First-principles data

molybdenum ruthenium phosphide (MoRuP<sub>2</sub>) (P6<sub>3</sub>/mmc, hexagonal) by r²SCAN → mean atomic volume 14 A^3/atom
LiAl2SbO6 (R3) by HSE → calculated minimum direct energy gap 5.77 eV, mass density 4.92 g/cm^3, energy relative to competing phases 44 meV atom⁻¹
B8S15 (Cm) by HSE → calculated minimum direct energy gap 3.41 eV
lithium titanium phosphide (Li<sub>2</sub>TiP<sub>2</sub>) (I-42d, tetragonal) by r²SCAN, of the electrons alone, at long wavelengths → birefringence magnitude 0.185, refractive index 3.177